compound & space group & case & experiment & theory & remark & result \\
\hline
hexagonal ordered Ba0.5Ca0.5VO3 & No. 187 & - & - & DFT (PBE) & - & average volume per atom 13.1 Å^3/atom \\
In3GaAlP2As3 & Cm & - & - & r2SCAN meta-GGA & - & minimum first-shell coordination distance d_min of P 2.367 Å; longest P bond length in the first coordination shell 2.571 Å \\
tetragonal HfSnSi2O8 & No. 119 & -1% (001) biaxial strain & - & DFT-LDA & - & average volume per atom 10.4 Å^3/atom \\
Ba2ScNbO6 & P4/mmm & - & - & MACE-MPA-0 (machine-learned potential) & - & average volume per atom 14.6 Å^3/atom \\
trigonal YAl5N6 & No. 156 & +3% (11-20) biaxial strain & - & HSE06@PBE & - & calculated minimum direct band gap 3.840 eV \\
Ga4AsPN2 & P-42m & - & - & PET-OMAD-S (machine-learned potential) & - & E_f -0.23 eV per atom \\
monoclinic ordered Hf0.5Zr0.25Ti0.25N & No. 8 & under biaxial strain of +3% in the (010) plane, other dimensions fixed & - & DFT (PBE) & - & DOS within ~0.2 eV of EF 0.379 states/eV per atom; elastic strain energy 35.77 meV atom⁻¹; half-trace of the in-plane stress tensor (compression negative) 15.76 GPa \\
Sn2GeSiO8 & Cmm2 & -2.4% biaxial strain in the (010) plane & - & rigid-ion Morse (force field) & - & elastic strain energy 22.09 meV atom⁻¹; half-trace of the in-plane stress tensor (compression negative) -14.92 GPa \\
trigonal CoMg5O6 & No. 156 & - & - & CHGNet 0.3.0 (machine-learned potential) & without LO-TO splitting & highest optical phonon frequency at Γ 549 cm⁻¹ \\
orthorhombic HfSn2GeO8 & No. 35 & +1.5% [100] uniaxial strain & - & DFT (PBEsol) & - & calculated minimum direct band gap 1.733 eV \\
tetragonal ordered Cd0.25Mg0.75O & No. 115 & - & - & PET-OMat-S (machine-learned potential) & - & GH 39.26 GPa; modulus of elasticity (Hill average) 105.0 GPa; elastic modulus C11 177.9 GPa; elastic modulus C12 47.66 GPa; elastic modulus C13 95.72 GPa; elastic modulus C33 134.3 GPa \\
Pb2MgMoO6 & C2/m & - & - & MACE-MPA-0 (machine-learned potential) & - & average volume per atom 13.1 Å^3/atom \\
tetragonal Sc3Y2N5 & No. 139 & - & - & PET-MAD-S 1.6 (machine-learned potential) & - & E_f -2.06 eV per atom \\
orthorhombic Ta2O5 & No. 59 & -2.25% (100) biaxial strain & - & PET-OMAD-S (machine-learned potential) & doubtful & elastic strain energy 21.36 meV atom⁻¹; half-trace of the in-plane stress tensor (compression negative) -11.04 GPa \\
RuFeBr6 & - & sheet & - & HSE06 hybrid DFT & doubtful: this k-mesh is coarse for a metal & vacuum work function 5.99 eV \\
cubic Ba2TiSiO6 & No. 225 & - & - & MACE-MPA-0+D3(BJ) (machine-learned potential) & - & polycrystalline longitudinal elastic wave velocity vl 7.576 km/s; polycrystalline shear wave velocity 4.442 km/s; θD^el 643.4 K \\
Ca3MgF8 & Cmmm & - & - & DFT (PBE) & - & unit-cell parameter a 7.559 Å; lattice parameter b 10.79 Å; cell length c 3.843 Å; ρ 3.140 g/cm^3; average nearest-neighbor distance ⟨dNN⟩ 2.271 Å \\
trigonal Re2Cr & No. 164 & - & - & DFT (PBE) & - & E_f 0.19 eV per atom \\
trigonal Ga3P2As & No. 156 & shear strain of +1.8% between the [1-100] and [0001] directions & - & PW91 & - & calculated minimum direct band gap 1.239 eV \\
Mg5ZnO6 & C2/m & +2.4% biaxial strain in the (001) plane & - & PBE+D3 & - & CBM effective mass 0.31 m_e \\
orthorhombic HfV3Si8 & No. 38 & under uniaxial strain of +1.5% in the [001] direction, other dimensions fixed & - & DFT (PBE) & - & DOS within ~0.4 eV of EF 0.543 states/eV per atom \\
hexagonal Sc2LuAlO6 & No. 187 & +1.5% [0001] uniaxial strain & - & DFT (PBEsol) & - & CBM effective mass 0.58 m_e \\
hexagonal BaS & No. 194 & initialized in the wurtzite phase & BaS (Fm-3m): static permittivity = 11.3 & DFT-LDA & - & static dielectric constant 8.5 \\
hexagonal Re3V3Pt2 & No. 187 & - & - & PET-OMat-S (machine-learned potential) & - & bulk modulus K 246 GPa \\
rhombohedral Cs6OCl4 & No. 167 & under biaxial strain of +2% in the (0001) plane, other dimensions fixed & - & DFT (PBE) & - & average nearest-neighbor distance ⟨dNN⟩ 3.154 Å; minimum first-shell coordination distance d_min of Cl 3.490 Å; longest Cl bond length in the first coordination shell 3.992 Å \\
trigonal ordered HfS0.5Se1.5 & No. 156 & +2% (0001) biaxial strain & - & r²SCAN+rVV10 & - & average volume per atom 25.2 Å^3/atom \\
Mo3CrS4Se4 & P3m1 & -0.8% uniaxial strain along [11-20] & - & GFN1-xTB (tight binding) & doubtful: it relaxed to a cell whose proportions differ from the given one's by over 8% & average volume per atom 17.9 Å^3/atom \\
MgCdSn2O6 & R3 & +2% biaxial strain in the (0001) plane & - & DFT (PBEsol) & - & unit-cell parameter a 5.505 Å; cell length c 14.18 Å; ρ 6.293 g/cm^3; average nearest-neighbor distance ⟨dNN⟩ 2.092 Å; minimum first-shell coordination distance d_min of Mg 2.107 Å; longest Mg bond length in the first coordination shell 2.218 Å \\
monoclinic PtNiGeSi & No. 6 & +1.2% (001) biaxial strain & - & DFT (PBE) & - & average volume per atom 14.8 Å^3/atom \\
orthorhombic ScB7P8 & No. 25 & - & - & r²SCAN+D3(BJ) & - & ρ 2.310 g/cm^3; average nearest-neighbor distance ⟨dNN⟩ 1.880 Å; unit-cell parameter a 3.234 Å; lattice parameter b 6.880 Å; cell length c 11.90 Å; average Sc-site bond length (3 nearest neighbors) 2.340 Å \\
tetragonal Fe3Ni2 & No. 123 & -0.75% (100) biaxial strain & unstrained Fe0.6Ni0.4 (alloy, Fm-3m): ordered moment = 2.44 μB (polycrystal, for Fe, 298 K, disordered, neutron scattering) & DFT (PBE) & - & DOS within ~0.2 eV of EF 0.688 states/eV per atom; degree of spin polarisation around EF -37.66 %; highest spin moment of any atom 2.621 μB; elastic strain energy 1.742 meV atom⁻¹; half-trace of the in-plane stress tensor (compression negative) -3.097 GPa \\
rhombohedral ordered LiTa0.5Nb0.5O3 & No. 146 & +3% (0001) biaxial strain & - & DFT (PBE) & - & average volume per atom 12.1 Å^3/atom \\